Calculated properties

intergranular diffusion of Ag in fcc Rh along the (321)[-111] symmetric tilt CSL boundary (Σ7); r2SCAN meta-GGA (remark: this method missed its lab check); ΔE_sub of Ag relative to the most stable Ag state there: 0.00 eV; relative energy of the substitutional Ag–vacancy pair on Rh sites, referenced to the most stable Ag state there: 0.49 eV
hydroxyl-covered (0001) face of alpha-Al2O3 bearing 15.3 bridged OH groups per square nanometre, C atom (in a molecule with no bond to the surface; bonded to 3 H and O) of intact adsorbed SiMe3(OMe), coverage 0.73 × 10¹⁴ cm⁻²; HSE06 ΔSCF on r²SCAN+rVV10 geometries (remark: not checked against measurements); C 1s core-level shift referenced to C with 3 H neighbours and one O neighbour in SiMe3(OMe) vapour: -0.96 eV
interstitial H near the interface of amorphous SiO2 on β-Ga2O3(-201), 1.5 Å into the amorphous SiO2 from interface 2, bonded to 1 O at charge +1, bonded to 1 Ga at charge -1; HSE06 hybrid DFT (remark: one site in one model; a metastable level; the H stays a proton, with its electrons on the stack's own atoms; this method missed its lab check); thermodynamic transition level ε(0/-1) relative to the β-Ga2O3 VBM: 2.90 eV; transition level below conduction band of β-Ga2O3 (0/-1): 1.29 eV; 0/-1 trap level above the valence band edge of amorphous SiO2: 3.30 eV; conduction band minimum of amorphous SiO2 minus the (0/-1) charge transition level: 4.17 eV
Ti-site Au in amorphous Ti42Si8N50, average over sites; RPBE on r²SCAN geometries (remark: not checked against measurements; a learned potential made the glass; some hops don't start from their lowest state; other atoms move most in some hops; only 1 site gave a value; sites were chosen for an easy hop of the host's atom); ΔQ relative to Ti self-diffusion (ΔEm − Eb, vacancy mechanism, Eb > 0 for attraction): 0.78 eV
amorphous ternary oxide containing indium and zinc in a mole ratio of 1 to 5, Zn atom (bonded to 4 O; 2.64 Å from the defect) at an O vacancy with one H 2.3 Å away (charge -1; as H on metal; the missing O was bonded to 1 In and 4 Zn; the metals nearest to the vacant site are Zn at 1.5 Å, Zn at 1.7 Å, Zn at 2.0 Å, Zn at 2.4 Å and In at 2.4 Å); r2SCAN meta-GGA (remark: such values missed their lab check; a learned potential made the glass; it may ionize in a larger cell; metals trap two of the electrons, and in HSE06 such forms are almost never as stable as charge +1; the sign means little, as η is near 1); ⁶⁷Zn quadrupolar coupling constant C_Q: 18.1 MHz; EFG asymmetry parameter η: 0.92
reaction Ru(acac)2(CO)2* → Ru(acac)(CO)2* + acac* on Al-terminated RuAl(100) precovered with 2.5 CH3 per nm², 1.61 nm² cell, acac: acetylacetonate; optB88-vdW//rev-vdW-DF2 (remark: the same calculation in rev-vdW-DF2 missed its lab check on clean surfaces' barriers; any barrier to entering the layer is left out); apparent activation energy relative to the gas-phase reactant: -3.87 eV
gaseous RhCl2F; ωB97M-V//ωB97X-D3(BJ); ground-state spin multiplicity: 3
SnS-type monolayer SiGeTe2 with Si and Te in the upper half and Ge and Te in the lower half, structure relaxed starting from a polar configuration; r2SCAN meta-GGA (remark: not checked against measurements; another form is lower than the polar one); lattice parameter in the armchair direction: 4.480 angstrom; lattice constant along the zigzag (ZZ) axis: 4.120 angstrom; thickness between the outermost atomic planes: 2.86 angstrom; polar shift of the metal sublattice along the armchair direction: 0.405 angstrom; ΔV (vacuum above minus vacuum below): -0.210 V
gas-phase abstraction Sc(Me-amd)Cp2 + CH3 → Sc(CH3NC(CH2)NCH3)Cp2 + CH4, Me-amd: N,N'-dimethylacetamidinate; transition-state theory with Eckart tunneling on ωB97M-V//ωB97X-D3(BJ) (remark: not checked against measurements); log10 k at 100 °C (high-pressure limit, k in cm³ molecule⁻¹ s⁻¹): -19.4; log10 k at 200 °C (high-pressure limit, k in cm³ molecule⁻¹ s⁻¹): -18.4; log10 k at 300 °C (high-pressure limit, k in cm³ molecule⁻¹ s⁻¹): -17.7; log10 k at 400 °C (high-pressure limit, k in cm³ molecule⁻¹ s⁻¹): -17.2
pristine Ru(0001), band of the symmetric W-F stretch of F bonded to W (one mode per cell) at the reacting site after the step WF5* → WF4* + F* (earlier: WF6 dissociates at its bond to F), 1.0 nm² supercell; r²SCAN+rVV10 (remark: the product may have lower forms); average bond length for the stretching mode: 1.847 angstrom; Cartesian force constant of the bonded pair projected onto the bond axis: 27.5 eV/Å²
gas-phase dissociative ionization e⁻ + ScH(OiPr)2 → ScH(OiPr)⁺ + OiPr + 2 e⁻; ωB97M-V//ωB97X-D3(BJ) (remark: not checked against measurements); thermochemical threshold at 0 K: 11.03 eV
elementary step *SiH3F → *SiH3 + *F on the Ni/Si-terminated (010) facet of NiSi in the cell setting with b < a < c; harmonic transition-state theory on r²SCAN+rVV10//rev-vdW-DF2 (remark: the same calculation in rev-vdW-DF2 missed its lab check on barriers); log10 of the forward rate coefficient in s⁻¹ at 200 °C: 6.3; log10 of the forward rate coefficient in s⁻¹ at 300 °C: 7.4; log10 of the forward rate coefficient in s⁻¹ at 400 °C: 8.2; log10 of the reactive sticking probability at 300 °C: -0.2
Ni at the coincidence interface of Cu(111) with N-terminated wurtzite AlN(000-1), one solute atom per 0.72 nm², matched at 13:9 surface cells, rotated by 13.9°, AlN strained by -2.2% and -2.2%; RPBE (remark: not checked against measurements; an idealized interface, with no sites tried inside the AlN; the cell's two interfaces act on each other across the thin layer); energy change on moving the solute from a substitutional site in bulk Cu to the most stable segregation site: -0.04 eV
Os [P6_3/mmc], tensile loading in the [10-10] direction, uniaxial stress state; r2SCAN meta-GGA; true axial stress σt under 1% tensile strain: 6.62 GPa; true axial stress σt under 2.5% tensile strain: 15.6 GPa; true axial stress σt under 5% tensile strain: 28.3 GPa; true axial stress σt under 7.5% tensile strain: 38.3 GPa; true axial stress σt under 10% tensile strain: 45.7 GPa; true axial stress σt under 12.5% tensile strain: 50.6 GPa
gaseous SiCp, name: (cyclopentadienyl)silicon; binary-encounter-Bethe (BEB) theory on G0W0 levels//ωB97X-D3(BJ) (remark: not checked against measurements); total electron ionization cross section at 8 eV: 0.608 Å²; total electron ionization cross section at 10 eV: 1.33 Å²; total electron ionization cross section at 12 eV: 2.62 Å²; total electron ionization cross section at 15 eV: 4.68 Å²; total electron ionization cross section at 20 eV: 8.17 Å²; total electron ionization cross section at 30 eV: 12.9 Å²
bare monoclinic ZrO2(001), ordered monolayer of the sulfonic acid C8H18O3S (R-SO3H → RSO3* + H*, R = octyl, H* on a surface anion), 3.73 molecules per nm², 1 per cell; optB88-vdW on rev-vdW-DF2 geometries (remark: not checked against measurements; the surface may rebuild to a lower form); SAM formation energy per molecule vs the unfunctionalized surface and gas-phase precursor (negative if exothermic): -3.73 eV
reaction Co(tmeda)Cl2* → CoCl2* + tmeda* on Co/Si-terminated CoSi(100) precovered with 5.1 CH3 per nm², 1.56 nm² cell, tmeda: tetramethylethylenediamine; harmonic transition-state theory on r²SCAN+rVV10//rev-vdW-DF2 (remark: the same calculation in rev-vdW-DF2 missed its lab check on clean surfaces' barriers; the energy of spin polarization is rev-vdW-DF2's; no saddle was found on the path; the slab's lower magnetic state isn't used; may be too fast, as any rise to the separated fragments isn't counted; may be off by tenths of an eV, from the treatment of spin); log10 of the forward rate coefficient in s⁻¹ at 200 °C: 10.2; log10 of the forward rate coefficient in s⁻¹ at 300 °C: 11.0; log10 of the forward rate coefficient in s⁻¹ at 400 °C: 11.6
wurtzite-type AlN with calcium substituted on 16.7% and germanium on 16.7% of the cation sites, stress-free, single Al32Ca8Ge8N48 special quasirandom structure, collective polarization reversal through the hexagonal-BN-like intermediate; DFT-LDA (remark: the same calculation in r2SCAN+rVV10 missed its lab check; real films switch at far lower fields); intrinsic coercive field from max. dE/dP along the path, forward switching: 31.4 MV/cm; backward-switching intrinsic Ec, from the steepest gradient of the energy–polarization path: 30.6 MV/cm
α-quartz SiO2 [P3_221], Hf_Si–N_O complex, charge +1, spin 1, about C1 symmetry, nucleus: O with 2 Si at 1.60 to 1.62 Å, 2.62 Å from the atom with the most spin; DD-PBE0 on HSE06 geometries; ¹⁷O Fermi contact term: -9.17 MHz; anisotropic part b of the ¹⁷O hyperfine interaction (A∥ = a_iso + 2b): -2.15 MHz; eQV_zz/h at the ¹⁷O nucleus: -5.24 MHz; Voronoi spin population of the atom: 0.027 electrons
wurtzite GaN, Fe_Ga–Zn_Ga complex, charge 0, spin 2, about C1 symmetry, nucleus: Ga with 4 N at 1.94 to 1.98 Å, 3.2 Å from the atom with the most spin; DD-PBE0 on HSE06 geometries (remark: the isotropic part lacks core polarization); isotropic hyperfine parameter a(⁶⁹Ga): 12.9 MHz; b(⁶⁹Ga) (axial hf term, A∥ = a + 2b): 1.50 MHz
substrate-free 1L-GaTe with one adsorbed Cl atom; rev-vdW-DF2 (remark: not checked against measurements); neutral defect formation energy referenced to Cl2 gas: -0.03 eV
amorphous HfO2 with a surface OH density of 6.7 nm⁻², O atom (in a molecule with no bond to the surface; bonded to S; one of 2 alike) of intact adsorbed MeSO3H, coverage 0.84 × 10¹⁴ cm⁻²; HSE06 ΔSCF on r²SCAN+rVV10 geometries (remark: not checked against measurements; one small patch, and a learned potential made the glass; at best metastable, as a reacted form is lower); O 1s XPS chemical shift from O bound to S in gas-phase methanesulfonic acid (MSA): -1.64 eV
pre-reaction complex of the gas-phase oxidative addition Pt(CH3)2(CO) + HI → PtH(CH3)2I(CO), multiplicity = 1; r²SCAN-D4//ωB97X-D3(BJ) (remark: not checked against measurements); enthalpy relative to the separated reactants at 298 K: -54.7 kJ mol⁻¹
amorphous ternary oxide containing indium and zinc in a mole ratio of 1 to 3, metal with a share of the trapped electrons at an O vacancy (charge 0); r²SCAN ΔSCF (remark: not checked against measurements; a learned potential made the glass; some sites may ionize in a larger cell; some sites aren't minima in HSE06; some sites include a lasting rearrangement of the glass); Zn 2p core-level shift (CLS) averaged over 16 Zn sites and referenced to the mean Zn binding energy in the defect-free film: 0.10 eV; lowest shift in Zn 2p core-electron binding energy (ΔCEBE) among 16 zinc sites, measured from the zinc mean in the defect-free film: -0.24 eV; highest Zn 2p core-level shift among 16 Zn sites, relative to the mean Zn 2p binding energy of the defect-free film: 0.54 eV; 1σ width of the Zn 2p core-level shift (CLS) distribution for the 16 sites where that species is Zn: 0.22 eV
WSi2 [I4/mmm], vacancy-mediated migration of K, occupying the Si lattice site, associated with a missing Si atom; optB86b-vdW on r²SCAN geometries (remark: not checked against measurements; activation energies built on it missed their lab check); Em in the (001) plane: 1.39 eV; Em (3D), upper bound: 2.10 eV; maximum saddle-point energy of the dopant-moving jumps, with the lowest dopant–vacancy pair as zero: 0.34 eV
La2Si2O7 (amorphous), reaction Si-O + H2 → Si-H + H-O of one molecule with one Si-O bond, at one 1.63 Å bond picked for a low transition state, with the attacked Si bonded to 4 O, and the leaving O to 1 Si and 2 La at angles of 99° and 124° to the bond, at the transition state; r²SCAN+rVV10 (remark: a learned potential made the glass; other bonds change too; the highest of 2 saddles; a higher saddle may lie on the way); Bader charge on Si at the site of attack: 3.20 e; Bader charge of the leaving oxygen: -1.51 e; Bader charge q of the attacking H from the incoming molecule: -0.60 e; atoms-in-molecules (AIM) net charge of the transferred hydrogen: 0.66 e
beta-Si3N4, O_N–H_i complex, N site type: 3 × Si at mean 1.73 Å, spin polarization 1 μB at q = -1 and 0 μB at q = -2, metastable minimum used for q = -2; HISS (remark: one charge is never the lowest (negative U); a lower electronic state was found; the pair isn't bound at some charges; such values missed their lab check); emission FWHM at 0 K for hole capture in charge state -2: 0.85 eV
Zn-Se bond breaking by OH⁻(aq) in ZnSe modeled as a Zn(OH)(H2O)2-SeH cluster, hydrolysis in 1 M etchant with 3 extra explicit solvent waters; r²SCAN-D4/SMD//B3LYP-D4 (remark: this method missed its lab check; the change with temperature is unreliable; the metal has fewer neighbors than in many solids, so may react far more easily than its film; the metal may hold too few waters; ωB97M-V's barriers on metals are below measured ones); log₁₀(k_TST/s⁻¹) per bond (80 °C, [etchant] = 1 M): 6.3
hexagonal La2O3, Hf_La–O_i complex, charge -1, atom: O with 1 Hf at 2.03 Å and 3 La at 2.49 to 2.58 Å, 2.0 Å from the defect; HSE06 ΔSCF on r²SCAN geometries (remark: such values missed their lab check); O 1s core-level shift relative to the same site in the perfect crystal: 0.42 eV; O 1s BE shift referenced to the mean over O sites in the pristine host: 0.55 eV
TiN(111), with a full layer of NH in the places of the next N, reaction N-H* + AlMe2(OiPr) → N-AlMe(OiPr)* + CH4 (first ligand exchange), surface cell area 0.93 nm²; r²SCAN+rVV10; difference in zero-point energy between the transition state and the adsorbed state: -0.08 eV; change in the transition-state energy on including ZPE, versus separated reactants: -0.05 eV; change in zero-point energy on adsorption, before reaction: 0.02 eV; ZPE contribution to the overall reaction energy, with reactants and products both at infinite separation: 0.02 eV
amorphous InGaZnO4 with 6.9 OH per nm², band of the antisymmetric C-H stretch of CH3 bonded to C (6 modes per cell) at the reacting site before the step O-SiH2(NHtBu)* + H2O → O-SiH2(OH)* + tBuNH2 (earlier: SiH2(NHtBu)2 binds at O-H and loses NHtBu as tBuNH2), 1.2 nm² cell; DFT (PBEsol) (remark: not checked against measurements; one small patch, and a learned potential made the glass); infrared intensity per cell for polarization perpendicular to the surface: 30 km/mol
amorphous Ga-Zn oxide (Ga:Zn = 5:1), O atom (bonded to 3 Ga; 2.74 Å from the defect) at interstitial H (charge +1; as a hydroxyl; nearest metals Ga at 2.3 Å, Zn at 2.4 Å, Zn at 2.8 Å, Ga at 3.0 Å and Ga at 3.3 Å); r2SCAN meta-GGA (remark: not checked against measurements; a learned potential made the glass; without the cell's charged background, about 0.2 eV higher per unit of positive charge; with the core hole its sign may differ); O 1s BE shift (initial state only) vs. mean O BE of the defect-free film: 0.02 eV; initial-state contribution to the O 1s binding energy shift, referenced to the same atom with no defect present: 0.47 eV